First-principles data

## Cu2SnSiF12 (space group P-1)
B3PW91 results
net magnetic moment: 0.12 μB/atom

## hexagonal perovskite Ba5Nb4O15, In-on-Nb substitution (InNb) (3-fold site), 1 in 4
DFT (PBEsol) results
net spin moment of the cell: 2 μB
largest spin moment on one atom: 0.606 μB

## fluorite-type PtIn2, Mo-on-Pt substitution (MoPt), 1 in 8
MS-PBEl results
remark: doubtful
density of states within about 0.4 eV of the Fermi level: 0.426 states/eV per atom

## RbAgBr3 (space group I4/m), neutral Ag vacancy (VAg) (site 2 of 2), 30-atom cell
hybrid DFT (HSE06) results
density of states within about 0.4 eV of the Fermi level: 0.230 states/eV per atom

## CoPd, (0001)-oriented film, about 8 Å thick ({111} on the underlying cubic axes), with Ru for the outermost Pd
DFT (r2SCAN) results
net magnetic moment: 1.43 μB/atom

## K2LiScCl6 (space group I4/m), (100) face, 13.8 Å film
HISS results
computed band gap: 5.69 eV

## ordered ZnS0.5Te0.5 (space group Cm), neutral Zn vacancy (VZn) (site 5 of 6), 36-atom cell, from the pure elements
SevenNet-0+D3(BJ) (machine-learned potential) results
formation energy: 2.33 eV

## SrMoNiP2 (space group I-4m2)
DFT (r2SCAN) results
volume: 18.6 Å³/atom

## ordered In0.5Al0.5Se (space group C2/c), (001) face, 9.8 Å film
hybrid DFT (HSE06) results
computed smallest direct gap: 2.116 eV

## As2SSe2 (space group R-3m), freestanding sheet, 1 layer
HSE06+D3 results
electron affinity: 4.30 eV

## Tl2ZrBr6 (space group R-3)
DFT (r2SCAN) results
remark: doubtful: it includes the strain energy of another functional's geometry
formation energy: -1.51 eV/atom

## Mo6GaSi (space group Pm-3), As-on-Si substitution (AsSi), 1 in 4
DFT (r2SCAN) results
lattice constant a: 4.917 Å
mean distance from the doped site to its 12 nearest neighbours: 2.764 Å
change in volume per atom: 0.341 %